Simulation summary

Calculations on Ca6Li2NaN3Se3 (C2/m, No. 12) with PET-OMAD-S (machine-learned potential) yield an isotropic shear modulus μ (Hill approximation) of 48.25 GPa, a Young's modulus E in the Hill approximation of 113.6 GPa, a highest Γ-point phonon frequency of the simulation cell of 585.8 cm^-1, a mixing enthalpy with respect to P4/mmm LiCa2NSe and P4/mmm NaCa2NSe of -2.212 meV atom⁻¹, a Poisson's ratio (Voigt–Reuss–Hill average) of 0.177 and a vL (polycrystal) of 6.090 km/s.

Calculations on RuIr4Co3 (P4/mmm) with PET-OMat-S (machine-learned potential) yield an isotropic shear modulus μ (Hill approximation) of 166.0 GPa, a Young's modulus E in the Hill approximation of 408.0 GPa, an elastic modulus C11 of 504.8 GPa, an elastic modulus C12 of 81.39 GPa, an elastic modulus C13 of 172.8 GPa and an elastic modulus C33 of 393.4 GPa.

Calculations on Ca2SnTe3 (Immm) with DFT-HSE06 yield an isotropic shear modulus μ (Hill approximation) of 24.66 GPa, a Young's modulus E in the Hill approximation of 61.60 GPa, a Poisson's ratio (Voigt–Reuss–Hill average) of 0.249, a vL (polycrystal) of 3.867 km/s, a transverse elastic wave velocity in the polycrystal of 2.236 km/s and a Debye temperature from elastic wave velocities of 231.2 K.

With MACE-MPA-0+D3(BJ) (machine-learned potential), we obtain for IrSc2Lu4O12 (P1, No. 1) an isotropic shear modulus μ (Hill approximation) of 66.35 GPa, a Young's modulus E in the Hill approximation of 174.8 GPa, a highest Γ-point phonon frequency of the simulation cell of 660.1 cm^-1, a mixing enthalpy with respect to R-3 Sc6IrO12 and R-3 Lu6IrO12 of 5.260 meV atom⁻¹, a Poisson's ratio (Voigt–Reuss–Hill average) of 0.317 and a vL (polycrystal) of 5.429 km/s.

With SevenNet-0 (machine-learned potential), we obtain for W (Im-3m) an isotropic shear modulus μ (Hill approximation) of 31.35 GPa, a Young's modulus E in the Hill approximation of 90.88 GPa, an elastic modulus C11 of 366.9 GPa, an elastic modulus C12 of 267.1 GPa, an elastic modulus C44 of 22.75 GPa and a Poisson's ratio (Voigt–Reuss–Hill average) of 0.450. As measured, W (Im-3m) has a shear modulus of 157 GPa (polycrystal, 298 K), a Young's modulus of 407 GPa (bcc, 293 K), a C11 of 501 GPa (bcc), a C12 of 198 GPa (cubic, single crystal, 293 K), a C44 of 161 GPa (cubic, single crystal, 298 K, adiabatic) and a Poisson's ratio of 0.28 (bulk).

Calculations on RuRh2NiAl4 (P4mm) with SevenNet-0 (machine-learned potential) yield an isotropic shear modulus μ (Hill approximation) of 46.78 GPa, a Young's modulus E in the Hill approximation of 129.3 GPa, an elastic modulus C11 of 244.6 GPa, an elastic modulus C12 of 176.6 GPa, an elastic modulus C13 of 156.0 GPa and an elastic modulus C33 of 201.5 GPa.

With PET-OMat-S (machine-learned potential), we obtain for TiPt2Cu (I4/mmm) an isotropic shear modulus μ (Hill approximation) of 88.58 GPa, a Young's modulus E in the Hill approximation of 232.0 GPa, an elastic modulus C11 of 276.0 GPa, an elastic modulus C12 of 171.9 GPa, an elastic modulus C13 of 159.9 GPa and an elastic modulus C33 of 290.4 GPa.

Calculations on Na6TeSeH2 (Fm-3m, No. 225) with rVV10 yield an isotropic shear modulus μ (Hill approximation) of 19.73 GPa, a Young's modulus E in the Hill approximation of 47.55 GPa, a mixing enthalpy with respect to Pm-3m Na3TeH and Pm-3m Na3SeH of 7.251 meV atom⁻¹, a Poisson's ratio (Voigt–Reuss–Hill average) of 0.205, a vL (polycrystal) of 4.297 km/s and a transverse elastic wave velocity in the polycrystal of 2.618 km/s.

Calculations on SnZr6Mg (P-6m2, No. 187) with PET-OMat-S (machine-learned potential) yield an isotropic shear modulus μ (Hill approximation) of 37.79 GPa, a Young's modulus E in the Hill approximation of 99.86 GPa, an elastic modulus C11 of 143.4 GPa, an elastic modulus C12 of 77.62 GPa, an elastic modulus C13 of 61.57 GPa and an elastic modulus C33 of 151.0 GPa.

Calculations on WCaSrO5 (P1, No. 1) with DFT-r2SCAN yield an isotropic shear modulus μ (Hill approximation) of 24.65 GPa, a Young's modulus E in the Hill approximation of 65.95 GPa, a mixing enthalpy with respect to C2 Ca2WO5 and C2 Sr2WO5 of 10.49 meV atom⁻¹, a Poisson's ratio (Voigt–Reuss–Hill average) of 0.337, a vL (polycrystal) of 4.477 km/s and a transverse elastic wave velocity in the polycrystal of 2.218 km/s.

With EAM (force field), we obtain for Cu3Au (Pmmm, No. 47) an isotropic shear modulus μ (Hill approximation) of 51.88 GPa, a Young's modulus E in the Hill approximation of 143.2 GPa, a Poisson's ratio (Voigt–Reuss–Hill average) of 0.380, a vL (polycrystal) of 4.618 km/s, a transverse elastic wave velocity in the polycrystal of 2.034 km/s and a Debye temperature from elastic wave velocities of 292.0 K. In experiments on Cu3Au (Pm-3m), the Debye temperature is 284 K. In experiments on Cu3Au (fcc, Fm-3m), the Young's modulus is 114.74 GPa (polycrystal).

Calculations on PuRbCsO2Br4 (Cm, No. 8) with MACE-MPA-0 (machine-learned potential) yield an isotropic shear modulus μ (Hill approximation) of 5.24 GPa, a Young's modulus E in the Hill approximation of 13.78 GPa, a highest Γ-point phonon frequency of the simulation cell of 1007 cm^-1, a Poisson's ratio (Voigt–Reuss–Hill average) of 0.314, a vL (polycrystal) of 2.173 km/s and a transverse elastic wave velocity in the polycrystal of 1.132 km/s.